| formula | symmetry | theory | calculated smallest direct gap [eV] |
|---|---|---|---|
| MgSc2HfO6 | R3, No. 146 | DSH | 7.821 |